Within r2SCAN+U, Fe1 Na3 O3 (space group No. 9) is found to have a net magnetic moment μ of 0.00 μB per atom.
Within r²SCAN, the CaFe2O4-type SrIn2O4 (1 0 0) surface is found to have an ionisation energy of 3.81 eV.
Na4 O4 Ru1 (space group No. 87) was studied in r²SCAN (remark: the magnetic order is undecided), where its largest atomic magnetic moment equals 1.00 Bohr magnetons, its μ_0M equals 0.00 T and its energetic preference for ferromagnetism over the lowest-lying alternative ordering equals 0.0 meV per magnetic atom.
Within r²SCAN, FeCo (space group Fd-3m) is found to have a modulus of rigidity of 110 GPa and a Young's modulus of 279 GPa.
Within r²SCAN, HfZrMn4 (space group P63mc) is found to have a largest atomic magnetic moment of 3.30 Bohr magnetons, a μ_0M of 0.00 T, a spin polarization ratio at the Fermi energy (absolute value) of 0.00 % and an energetic preference for ferromagnetism over the lowest-lying alternative ordering of -173 meV per magnetic atom.
the Dy1 Ga4 V2 (3 0 1) surface (space group No. 139) was studied in r²SCAN, where its workfunction equals 3.87 eV.
the Mo1 V1 Zr1 (0 1 0) surface (space group No. 74) was studied in r²SCAN, where its workfunction equals 3.88 eV.
Cs2 F6 Mo1 (space group No. 164) was studied in derived from the RPA on the spins' coupling (on r2SCAN+U's orbitals) (remark: too small to rank the orders), where its E_FM − E_AFM for the lowest antiparallel configuration (RPA) equals 0.1 meV per magnetic atom.
Within the RPA on formation and cohesion (on r2SCAN's orbitals), Ca3 N2 (space group No. 12) is found to have a RPA formation energy of -0.79 eV/atom and a RPA cohesive energy of 3.63 eV/atom. When Ca3 N2 (hexagonal) is measured, the formation enthalpy is -432 kJ/mol.
Within optB86b-vdW, Au1 Hf1 (space group No. 129) is found to have a volume per atom of 19.1 Å³/atom.
Ge1 Mn5 (space group No. 65) (no spin) was studied in r²SCAN, where its modulus of rigidity equals 47.6 GPa and its Young's modulus equals 135 GPa.
Ti6Ga2N (space group P4/mmm) was studied in r²SCAN, where its modulus of rigidity equals 62 GPa and its Young's modulus equals 163 GPa.